Computed values

r2SCAN+rVV10 run on polar orthorhombic (Pca21) Hf0.75Zr0.25O2 with Ge on 6.25% of the cation sites, stress-free, one quasi-random Hf23Zr7Ge2O64 cell, single domain, axis 1 the long one and 3 along the polarization as counted from fluorite (remark: not checked against measurements) finished: effective d33,f of a film clamped by its substrate, along c = -4.46 pm/V
r2SCAN+rVV10 run on polar o-HfO2 with 6.25% of the cations replaced by Lu and 1.56% of the O sites left vacant as compensation, (001) film at +2% biaxial strain, one quasi-random Hf30Lu2O63 cell, single domain, axis 1 the long one and 3 along the polarization as counted from fluorite (remark: not checked against measurements) finished: d33,f (clamped film, out-of-plane) = -5.24 pm/V
PBEsol run on polar orthorhombic (Pca21) Hf0.5Zr0.5O2 with N on 3.12% of the anion sites and compensating vacancies on 1.56% of the O sites, (111) film at -2% biaxial strain, one quasi-random Hf16Zr16O61N2 cell, single domain, axis 1 the long one and 3 along the polarization as counted from fluorite (remark: not checked against measurements) finished: d33,f (clamped film, out-of-plane) = -2.58 pm/V
HSE06 run on polar o-Hf0.5Zr0.5O2 co-doped on the cation sublattice with Sc (6.25%) and P (6.25%), stress-free, one quasi-random Hf14Zr14Sc2P2O64 cell, single domain, axis 1 the long one and 3 along the polarization as counted from fluorite (remark: not checked against measurements; linear only in small strains; functionals disagree widely) finished: effective d33,f of a film clamped by its substrate, along c = 0.51 pm/V
r2SCAN+rVV10 run on polar orthorhombic (Pca21) HfO2 with Ga on 9.38% of the cation sites and V on 9.38% of the cation sites, stress-free, one quasi-random Hf26Ga3V3O64 cell, single domain, axis 1 the long one and 3 along the polarization as counted from fluorite (remark: not checked against measurements; functionals disagree widely) finished: effective d33,f of a film clamped by its substrate, along c = -4.07 pm/V
PBEsol run on polar o-ZrO2 with 12.5% of the cations replaced by Gd and 3.12% of the O sites left vacant as compensation, (001) film at +2% biaxial strain, one quasi-random Zr28Gd4O62 cell, single domain, axis 1 the long one and 3 along the polarization as counted from fluorite (remark: not checked against measurements; a more distorted form of the stress-free polar phase is lower) finished: d33,f (clamped film, out-of-plane) = -5.49 pm/V
PBEsol run on polar o-Hf0.5Zr0.5O2 co-doped on the cation sublattice with La (6.25%) and Ta (6.25%), (001) film at +2% biaxial strain, one quasi-random Hf14Zr14La2Ta2O64 cell, single domain, axis 1 the long one and 3 along the polarization as counted from fluorite (remark: not checked against measurements) finished: d33,f (clamped film, out-of-plane) = -7.45 pm/V
r²SCAN run on polar o-ZrO2 co-doped on the cation sublattice with Sr (6.25%) and W (6.25%), stress-free, one quasi-random Zr28Sr2W2O64 cell, single domain, axis 1 the long one and 3 along the polarization as counted from fluorite (remark: not checked against measurements) finished: effective d33,f of a film clamped by its substrate, along c = -8.64 pm/V